Relaxed structures from a DFT study of Hf on Si's site near the interface of HfO2 on Si(001)

They can include metastable forms and reference structures, such as a clean host or a free molecule. Learned potentials proposed many of the starting structures, and made any amorphous part.

A periodic cell (H4Hf40O90Si103, charge -2), relaxed in HSE06:
237
Lattice="10.8885 0 0 0 10.8885 0 -0.3885 -0.5417 31.6355" pbc="T T T"
O 1.725 9.522 0.041
O 1.185 4.168 0.302
Si 0.402 10.465 0.347
Si 7.727 8.47 0.546
Si 2.418 3.119 0.609
Si 5.367 10.807 0.586
Si 7.435 3.418 0.69
Si 5.824 5.186 0.734
Si 0.008 5.251 0.678
Si 2.547 8.285 0.762
O 6.824 9.917 0.779
Si 9.663 9.318 1.54
Si 1.254 1.354 1.736
Si 6.3 1.709 1.731
Si 3.966 4.261 1.948
Si 9.312 4.097 1.96
Si 1.174 6.832 1.987
Si 6.726 6.901 2.021
Si 3.995 9.547 2.051
Hf 7.796 10.72 2.737
Si 10.689 2.614 3.192
Si 2.552 0.066 3.257
Si 2.571 5.519 3.316
Si 10.689 8.166 3.299
Si 5.141 2.84 3.367
Si 8.055 5.51 3.363
Si 5.303 8.158 3.408
Si 9.268 1.267 4.519
Si 1.174 4.05 4.546
Si 1.169 9.575 4.611
Si 3.874 1.381 4.685
Si 6.638 4.119 4.66
Si 3.894 6.831 4.715
Si 9.38 6.844 4.725
Si 6.647 9.524 4.751
Si 8.017 2.695 5.941
Si 5.253 0.015 6.025
Si 10.668 0.025 5.958
Si 2.504 2.743 6.002
Si 10.752 5.422 5.979
Si 5.269 5.456 6.04
Si 2.514 8.212 6.005
Si 7.995 8.167 6.073
Si 1.144 1.363 7.338
Si 9.351 4.071 7.315
Si 6.642 1.375 7.353
Si 3.893 4.083 7.375
Si 1.192 6.8 7.366
Si 6.633 6.811 7.398
Si 9.364 9.543 7.382
Si 3.883 9.55 7.366
Si 2.511 0.013 8.687
Si 7.98 0.004 8.727
Si 5.267 2.71 8.717
Si 10.699 2.73 8.695
Si 8.013 5.439 8.685
Si 2.548 5.451 8.74
Si 5.248 8.175 8.709
Si 10.708 8.156 8.722
Si 6.652 4.101 10.031
Si 3.87 1.343 10.056
Si 9.351 1.377 10.063
Si 1.169 4.07 10.08
Si 3.927 6.807 10.09
Si 9.352 6.781 10.079
Si 1.197 9.523 10.054
Si 6.596 9.524 10.076
Si 5.213 -0.009 11.414
Si 10.74 0.014 11.376
Si 2.529 2.697 11.424
Si 8.006 2.767 11.383
Si 5.299 5.425 11.41
Si 10.722 5.436 11.444
Si 7.935 8.111 11.393
Si 2.551 8.17 11.408
Si 9.34 9.513 12.615
Si 6.56 1.455 12.654
Si 3.933 4.046 12.743
Si 1.182 1.341 12.82
Si 9.361 4.079 12.82
Si 1.248 6.779 12.768
Si 6.618 6.75 12.835
Si 3.873 9.506 12.82
Si 7.966 0.072 13.793
Si 10.682 8.159 13.943
Si 5.256 2.707 14.135
Si 2.652 5.422 14.095
Si 2.522 -0.012 14.201
Si -0.131 2.741 14.18
Si 7.988 5.392 14.209
Si 5.21 8.094 14.15
Si 6.667 9.624 15.137
Si 9.217 1.334 15.288
Si 9.47 6.787 15.397
Si 1.097 9.429 15.416
Si 1.315 4.113 15.515
Si 3.953 1.317 15.565
Si 6.582 4.034 15.591
Si 3.921 6.721 15.638
Si 8.105 8.362 16.383
Si 10.305 -0.279 16.516
Si 1.971 7.623 16.615
Si 5.549 0.006 16.726
Si 7.661 2.3 16.75
Si 0.333 5.887 16.681
Si 2.915 2.985 16.875
Si 5.146 5.207 17.082
O 9.158 9.504 17.184
O 6.618 1.128 17.331
O 6.984 7.665 17.302
O 4.043 4.019 17.604
H 8.358 2.848 17.941
O 10.578 0.424 17.996
H 2.171 8.067 18.014
O 5.006 9.91 17.956
O -0.04 5.42 18.194
O 2.368 2.355 18.299
O 5.753 5.76 18.513
Hf 5.984 8.001 18.985
Hf 9.208 10.23 19.267
Hf 0.978 1.389 19.406
O 7.716 8.966 19.391
O 3.916 7.909 19.547
O 1.676 10.306 19.513
Hf 3.682 10.003 19.669
O 10.561 2.831 19.764
O 8.571 6.14 19.834
O 8.065 0.888 19.888
O 4.291 1.078 19.939
Hf 10.107 4.849 19.918
O 5.942 3.011 20.034
Hf 3.895 3.187 20.093
O 10.109 8.754 20.268
O 2.465 4.579 20.436
Hf 6.822 4.968 20.409
O 8.486 3.765 20.604
O 5.49 9.765 20.607
O 10.478 0.378 20.75
O 6.518 7.134 20.722
Hf 6.217 0.958 20.755
O 2.049 1.978 21.03
O 4.8 5.08 20.999
Hf 3.322 6.633 21.083
Hf 8.386 7.843 21.145
Hf 9.205 2.013 21.343
Hf 0.843 9.581 21.434
O 0.337 5.26 21.507
O 1.501 7.644 21.523
O 2.929 10.072 21.603
O 7.657 9.838 21.863
O 7.324 1.938 22.193
O 3.975 2.929 22.161
Hf 1.67 3.803 22.238
O 4.417 7.667 22.286
O 9.139 6.328 22.397
O -0.23 2.818 22.539
O 6.887 4.909 22.469
O 5.237 0.506 22.613
Hf 3.201 0.885 22.669
Hf 5.72 9.101 22.692
O 10.184 8.71 22.813
O 3.004 5.475 22.868
Hf 0.16 6.749 22.954
Hf 4.969 4.551 23.131
O 1.05 -0.253 23.242
O 7.417 7.926 23.229
O 9.223 0.756 23.414
O 2.045 2.25 23.648
Hf 8.627 9.734 23.691
O 0.863 5.039 24.039
Hf 7.857 5.971 23.996
Hf 0.212 1.488 24.064
Hf 6.805 1.465 24.108
O 5.778 3.152 24.339
O 1.63 7.742 24.282
O 6.693 10.346 24.336
O 3.319 -0.228 24.445
O 5.771 5.934 24.489
O 4.991 8.577 24.702
O 9.947 6.621 24.816
Hf 2.584 6.027 24.91
O 3.638 4.296 24.96
Hf 1.653 9.598 25.199
O 8.545 4.387 25.263
O 0.277 2.864 25.535
O 5.227 1.252 25.664
O 8.82 9.59 25.691
O 0.765 0.427 25.762
O 7.985 1.51 25.795
Hf 10.54 4.803 25.773
O 7.686 7.026 25.806
Hf 4.754 10.23 25.869
Hf 5.709 7.223 26.027
Hf 4.433 3.012 26.171
O 3.7 6.829 26.415
O 1.45 5.679 26.542
Hf 9.447 7.758 26.538
O 0.337 8.753 26.61
O 3.03 9.514 26.743
O 5.949 4.024 26.934
Hf 7.869 3.247 26.962
O 6.193 9.135 26.993
Hf 8.057 -0.172 27.332
Hf 0.555 1.822 27.338
O 2.678 2.646 27.312
O 9.866 3.403 27.402
O 9.958 5.998 27.524
O 9.868 0.51 27.829
O 4.544 0.216 28.025
O 7.178 1.627 28.114
Hf 2.515 6.672 28.125
O 6.172 6.657 28.055
O 8.985 8.889 28.181
O 1.486 0.205 28.506
O 3.795 5.165 28.537
Hf -0.045 9.708 28.648
O 7.838 4.293 28.765
Hf 3.092 9.889 28.801
Hf 5.878 4.809 28.943
O 1.585 8.424 28.9
Hf 10.317 4.656 29.039
O 4.148 8.15 28.979
Hf 6.144 8.421 29.036
O 4.865 2.877 29.105
O 0.685 2.967 29.05
O 6.982 10.302 29.145
Hf 2.673 3.536 29.16
O 1.382 5.348 29.207
Hf 5.718 1.054 29.355
O 10.365 10.234 30.491
O 4.59 -0.469 30.582
O 7.037 7.634 30.615
O 2.77 2.386 30.806
O 5.307 5.107 30.815
H 7.308 2.507 30.868
O 9.859 5.155 30.889
H 2.862 6.984 31.322

A periodic cell (H8Hf79O180Si207, charge +2), relaxed in HSE06:
474
Lattice="10.8885 10.8885 0 -10.8885 10.8885 0 -0.3885 -0.5417 31.6355" pbc="T T T"
O 1.618 9.454 0.085
O 6.624 9.655 0.099
O -9.395 9.459 0.16
O -4.126 9.667 0.202
O 1.336 4.17 0.326
Si 0.349 10.459 0.338
O 1.275 15.099 0.319
Si -3.128 8.346 0.397
Si 7.719 8.422 0.424
Si 0.243 21.383 0.404
Si 2.489 3.019 0.575
Si 5.566 10.839 0.565
Si 2.459 13.992 0.564
Si 0.098 16.193 0.642
Si -4.976 4.968 0.741
Si 0.08 5.175 0.65
Si 2.61 8.295 0.674
Si -8.295 8.376 0.7
Si -5.024 10.896 0.806
Si 7.565 14.108 0.808
Si -4.867 15.737 0.797
Si -3.18 13.994 1.012
Si -1.345 9.389 1.556
Si 1.279 1.327 1.72
Si 9.434 9.488 1.723
Si 1.286 12.231 1.671
Si 1.355 6.725 1.878
Si -4.132 6.814 1.91
Si 6.773 6.795 1.896
Si 4.072 9.579 1.924
Si -6.776 9.674 1.923
Si 4.054 14.999 1.943
Si 1.297 17.755 1.938
Si -1.478 4.073 1.984
Si 6.7 12.297 1.989
Si -6.742 14.858 1.951
Si -1.417 15.096 2.025
Si -3.784 12.178 2.437
Si -0.04 13.591 3.149
Si -0.087 2.628 3.197
Si -5.601 8.109 3.234
Si -0.051 8.059 3.169
Si 8.149 10.886 3.178
Si -8.254 10.964 3.225
Si 2.625 10.963 3.172
Si -0.145 19.082 3.225
Si 2.745 5.397 3.255
Si -2.784 5.505 3.314
Si 5.379 8.147 3.251
Si 5.295 13.592 3.336
Si 2.651 16.361 3.256
Si -5.468 13.526 3.445
Si -2.757 16.458 3.371
Hf -1.876 9.875 4.057
Si -1.67 12.49 4.4
Si 1.266 4.065 4.533
Si 1.222 9.585 4.508
Si -1.442 1.332 4.603
Si -4.195 4.105 4.616
Si -6.953 6.819 4.644
Si 3.962 6.855 4.616
Si 6.755 9.542 4.551
Si -9.651 9.573 4.551
Si -4.378 9.573 4.563
Si 1.274 14.966 4.56
Si -1.449 6.836 4.67
Si 3.936 12.244 4.655
Si -6.971 12.274 4.697
Si -4.22 15.099 4.659
Si -1.419 17.78 4.703
Si -2.829 2.713 5.933
Si -8.327 8.197 5.948
Si 2.554 8.204 5.934
Si 5.354 10.871 5.924
Si -0.183 10.963 5.906
Si -0.106 -0.001 5.975
Si 2.566 2.767 6.003
Si -5.586 5.441 5.963
Si -0.064 5.434 5.95
Si 5.291 5.522 6.019
Si -2.916 8.183 5.994
Si 8.06 8.231 5.996
Si -5.632 10.891 6.026
Si 2.598 13.643 5.963
Si -2.888 13.709 5.993
Si -0.073 16.334 5.952
Si 1.215 1.383 7.328
Si -1.475 4.085 7.277
Si 3.939 4.122 7.348
Si -4.26 6.795 7.338
Si 1.245 6.816 7.32
Si 6.682 6.873 7.329
Si -6.982 9.522 7.343
Si 3.953 9.543 7.27
Si -1.535 9.574 7.313
Si 6.684 12.25 7.303
Si -4.231 12.275 7.316
Si 1.194 12.323 7.289
Si -1.47 15.022 7.313
Si 3.95 14.983 7.349
Si 1.245 17.701 7.335
Si 9.411 9.561 7.358
Si -2.832 5.452 8.628
Si -0.149 8.174 8.647
Si 2.56 10.893 8.597
Si -2.851 16.374 8.649
Si -0.143 2.742 8.672
Si 2.586 5.468 8.719
Si -5.61 8.176 8.682
Si 5.282 8.191 8.671
Si -8.323 10.905 8.671
Si -2.889 10.922 8.696
Si 8.026 10.907 8.701
Si -5.592 13.626 8.689
Si -0.163 13.642 8.678
Si 5.315 13.6 8.671
Si 2.592 16.345 8.709
Si -0.142 19.052 8.691
Si -1.503 1.398 10.033
Si -4.205 4.113 9.986
Si 1.202 4.089 10.05
Si -1.517 6.806 10.018
Si -9.662 9.538 10.02
Si -4.263 9.532 10.039
Si 1.224 9.548 9.98
Si 6.624 9.543 10.036
Si 3.894 12.249 9.995
Si -6.978 12.252 10.03
Si -1.505 12.28 10.031
Si -4.206 15.016 9.992
Si -1.508 17.691 10.047
Si -6.928 6.805 10.065
Si 3.96 6.827 10.054
Si 1.211 14.973 10.051
Si -0.118 10.912 11.344
Si -0.124 0.027 11.355
Si 2.557 2.712 11.407
Si -2.853 2.786 11.359
Si -5.561 5.421 11.39
Si 5.319 5.433 11.39
Si -0.153 5.454 11.406
Si -2.925 8.123 11.367
Si 7.957 8.127 11.371
Si -8.309 8.184 11.381
Si 2.569 8.191 11.365
Si -5.646 10.889 11.395
Si 5.228 10.89 11.378
Si 2.559 13.591 11.399
Si -2.859 13.676 11.357
Si -0.151 16.33 11.417
Si -1.519 9.523 12.588
Si 9.359 9.529 12.593
Si -4.294 12.35 12.63
Si 6.581 12.354 12.618
Si 3.95 4.064 12.725
Si 1.253 6.805 12.723
Si 3.952 14.943 12.722
Si 1.257 17.685 12.729
Si 1.203 1.357 12.797
Si -1.513 4.1 12.793
Si -4.247 6.758 12.808
Si 6.637 6.763 12.808
Si -6.993 9.517 12.795
Si 3.885 9.522 12.785
Si 1.205 12.241 12.792
Si -1.51 14.978 12.798
Si -2.895 10.957 13.804
Si 7.979 10.962 13.8
Si -0.194 19.062 13.949
Si -0.192 8.173 13.954
Si 2.65 5.437 14.09
Si -5.662 8.107 14.137
Si 5.217 8.11 14.132
Si -5.613 13.61 14.13
Si 5.275 13.608 14.132
Si 2.654 16.318 14.09
Si -0.125 2.756 14.165
Si -2.885 5.396 14.207
Si -8.342 10.886 14.191
Si 2.544 10.884 14.191
Si -0.123 13.636 14.166
Si -2.887 16.284 14.202
Si -4.21 9.62 15.141
Si 6.669 9.622 15.138
Si -1.654 1.349 15.285
Si -1.645 12.231 15.292
Si -1.418 6.794 15.401
Si -9.768 9.443 15.415
Si 1.121 9.442 15.42
Si -1.421 17.684 15.395
Si 1.308 4.12 15.505
Si -6.925 12.219 15.55
Si 3.963 12.217 15.55
Si 1.311 15.002 15.503
Si -4.292 4.047 15.594
Si -6.961 6.74 15.622
Si 3.924 6.745 15.622
Si -4.29 14.936 15.592
Si -2.789 8.362 16.421
Si 8.096 8.364 16.415
Si -0.573 10.61 16.545
Si 10.313 10.615 16.536
Si 1.985 7.638 16.639
Si 1.985 18.525 16.631
Si 0.333 5.888 16.707
Si -5.344 10.895 16.737
Si 5.541 10.892 16.739
Si 0.332 16.776 16.694
Si -3.212 13.198 16.768
Si 7.674 13.197 16.77
Si 2.905 2.983 16.878
Si 2.905 13.868 16.879
Si 5.138 5.218 17.089
Si 5.137 16.104 17.092
O -1.722 9.5 17.183
O 9.163 9.505 17.174
O -3.925 7.673 17.311
O 6.963 7.677 17.31
O -4.26 12.019 17.298
O 6.627 12.016 17.299
O 4.025 4.037 17.544
O 4.025 14.921 17.546
O -5.902 9.919 17.945
O 4.984 9.916 17.947
O -0.312 0.43 17.998
H -2.52 2.846 17.963
H 2.183 8.073 18.037
O -0.313 11.314 18.007
H -2.516 13.735 17.96
H 2.18 18.953 18.032
O -0.035 5.429 18.206
O -0.036 16.316 18.194
O 2.345 2.335 18.268
O 2.346 13.213 18.266
O -5.161 5.766 18.516
O 5.728 5.767 18.513
Hf -4.922 7.999 19.029
Hf 5.964 8 19.029
Hf -1.674 10.223 19.291
Hf 9.216 10.227 19.282
Hf 0.982 1.394 19.435
O -3.176 8.967 19.401
O 7.709 8.974 19.401
Hf 0.983 12.28 19.436
O -9.232 10.293 19.513
O 1.654 10.291 19.518
O -6.994 7.888 19.556
O 3.892 7.883 19.562
Hf -7.23 9.993 19.687
Hf 3.658 9.99 19.689
O -0.329 2.832 19.766
O -2.329 6.14 19.843
O -0.329 13.721 19.761
O -2.329 17.035 19.835
Hf -0.793 4.85 19.944
O -2.826 11.765 19.869
O 8.068 11.767 19.873
O -6.589 11.946 19.941
O 4.309 11.94 19.944
Hf -0.798 15.741 19.928
O -4.943 13.893 20.024
O 5.953 13.893 20.023
Hf 3.926 14.049 20.195
Hf -6.973 14.057 20.192
O -0.789 8.737 20.287
O -0.789 19.629 20.274
Hf -4.077 4.948 20.438
Hf -4.081 15.842 20.435
O 2.458 4.558 20.477
O 2.464 15.438 20.471
O -2.401 3.766 20.628
O -5.415 9.724 20.598
O 5.469 9.713 20.6
O -2.407 14.656 20.61
O -4.384 7.125 20.74
O 6.505 7.123 20.736
O -0.413 0.372 20.755
O -0.417 11.261 20.76
Hf -4.667 11.789 20.757
Hf 6.229 11.767 20.765
O 2.067 1.973 21.043
O 4.791 5.049 21.034
O 2.07 12.856 21.043
O 4.795 15.938 21.036
Hf 3.312 6.6 21.12
Hf 3.311 17.49 21.109
Hf -2.513 7.835 21.162
Hf -2.514 18.729 21.156
Hf -1.7 12.897 21.34
Hf -1.698 2.003 21.354
Hf -10.059 9.561 21.444
Hf 0.833 9.559 21.448
O 0.316 5.261 21.53
O 0.314 16.148 21.51
O 1.492 7.629 21.568
O -7.974 10.072 21.611
O 2.918 10.064 21.611
O 1.489 18.518 21.553
O -3.287 9.866 21.888
O 7.584 9.882 21.887
O -3.584 12.817 22.16
O 7.297 12.813 22.167
O -6.868 13.761 22.222
O 4.029 13.755 22.224
Hf 1.633 3.794 22.266
O -6.502 7.662 22.296
O 4.391 7.654 22.308
Hf 1.628 14.68 22.255
O -1.779 6.335 22.414
O -1.785 17.22 22.401
O -0.247 2.803 22.544
O -4.013 4.931 22.482
O -0.252 13.687 22.536
O -4.016 15.82 22.479
O 5.232 11.346 22.629
O -5.652 11.357 22.625
Hf -5.206 9.084 22.718
Hf 5.676 9.082 22.734
Hf -7.694 11.759 22.703
Hf 3.189 11.751 22.708
O -0.738 8.715 22.831
O -0.754 19.599 22.807
O 3.018 5.412 22.925
O 3.012 16.307 22.906
Hf 0.132 6.745 22.989
Hf 0.122 17.632 22.97
O 7.394 7.951 23.244
Hf -5.89 15.393 23.214
Hf 4.994 15.399 23.204
O -3.495 7.947 23.255
O -9.86 10.586 23.266
O 1.039 10.595 23.255
O -1.707 11.641 23.416
O 9.202 11.637 23.388
O 2.01 2.228 23.648
O 2.01 13.119 23.643
Hf -2.294 9.729 23.708
Hf 8.591 9.739 23.699
O 0.838 5.021 24.046
Hf -3.088 5.992 24.011
O 0.829 15.907 24.022
Hf -3.088 16.883 24.007
Hf 0.186 1.457 24.068
Hf 0.185 12.34 24.06
Hf -4.1 12.367 24.072
Hf 6.759 12.372 24.074
O 1.614 7.686 24.335
O 1.596 18.584 24.316
O -4.263 10.348 24.426
O 6.633 10.347 24.436
O -4.909 14.106 24.369
O 5.977 14.128 24.388
O -5.195 5.976 24.494
O 5.703 5.966 24.51
O -7.594 10.632 24.452
O 3.294 10.611 24.451
O 4.96 8.543 24.739
O -5.933 8.556 24.719
O -0.993 6.63 24.829
O -0.993 17.513 24.816
Hf 2.598 5.943 24.933
Hf 2.579 16.842 24.905
O 3.651 4.198 25.092
O 3.641 15.103 25.061
O -2.368 4.398 25.198
Hf -9.261 9.568 25.178
Hf 1.636 9.558 25.19
O -2.382 15.28 25.196
O 0.214 2.829 25.528
O 0.216 13.714 25.512
O -5.758 12.219 25.635
O 5.103 12.22 25.578
Hf -0.407 4.772 25.748
O -2.091 9.578 25.7
O 8.828 9.583 25.687
Hf -0.42 15.65 25.733
Hf -6.074 10.255 25.818
Hf 4.804 10.252 25.831
O -10.163 11.275 25.777
O 0.723 11.27 25.766
O -2.932 12.379 25.782
O 7.964 12.389 25.751
O -3.287 6.989 25.874
O -3.268 17.887 25.859
Hf -5.268 7.222 26.088
Hf 5.647 7.22 26.11
Hf -6.539 13.853 26.443
Hf 4.35 13.868 26.395
O 1.388 5.581 26.525
O -7.289 6.786 26.472
O 3.635 6.752 26.508
O 1.371 16.459 26.494
Hf -1.495 18.631 26.54
Hf -1.516 7.741 26.551
O 0.305 8.708 26.675
O -7.814 9.428 26.678
O 3.066 9.411 26.694
O 0.322 19.591 26.684
Hf -3.129 3.288 26.836
Hf -3.12 14.164 26.85
O -4.978 15.058 26.91
O 5.899 15.075 26.89
O -4.736 9.164 27.045
O 6.194 9.16 27.035
Hf 0.452 1.8 27.342
O -1.142 3.355 27.347
Hf -2.882 10.767 27.304
Hf 7.995 10.76 27.275
Hf 0.469 12.692 27.328
O 2.479 13.556 27.33
O -1.131 14.247 27.331
O 2.471 2.666 27.362
O -0.996 5.964 27.501
O -0.992 16.853 27.494
O -1.064 11.349 27.847
O -1.078 0.449 27.855
O 4.469 11.181 27.922
O -6.438 11.21 28.042
O 7.114 12.599 28.014
Hf 2.273 6.546 28.097
O -4.944 6.757 28.147
O -3.755 12.606 28.073
Hf 2.221 17.439 28.058
O 6.032 6.724 28.161
O -1.992 8.869 28.203
O 8.885 8.857 28.199
O -9.483 11.052 28.525
O 1.436 11.053 28.502
Hf -0.081 9.676 28.623
Hf 3.083 9.847 28.636
Hf -7.848 9.857 28.6
O -3.097 4.35 28.714
O 4.704 13.823 28.743
O -3.066 15.224 28.724
O 3.615 16.143 28.695
Hf -0.118 20.564 28.674
O 3.642 5.246 28.79
O -6.178 13.816 28.756
Hf -5.09 4.875 28.877
O 1.647 8.361 28.898
Hf -5.065 15.735 28.9
O 1.631 19.247 28.911
Hf -0.841 4.579 29.009
Hf -0.851 15.472 29.009
O 0.489 2.911 29.098
O -3.922 10.434 29.136
O 6.959 10.445 29.126
O 0.494 13.806 29.081
Hf 2.471 3.541 29.194
O 1.16 5.279 29.185
Hf -4.542 8.506 29.163
Hf 6.399 8.489 29.168
Hf 5.623 12.03 29.247
Hf 2.467 14.453 29.159
O 1.153 16.175 29.174
Hf -5.221 12.039 29.335
O 4.458 8.64 29.415
O -6.431 8.807 29.546
O -3.473 7.351 30.488
O 7.502 7.407 30.527
O -0.587 10.176 30.494
O 10.246 10.192 30.528
O -8.112 13.203 30.748
O -5.488 4.808 30.815
O 2.772 13.297 30.754
O -1.071 5.042 30.934
O 4.738 11.123 30.866
O -5.327 15.521 30.854
O -1.064 16.012 30.917
H 7.421 13.197 30.992
H 2.884 7.024 31.196
H -8.038 7.132 31.196
O -5.699 11.397 31.234
H -3.267 12.978 31.248
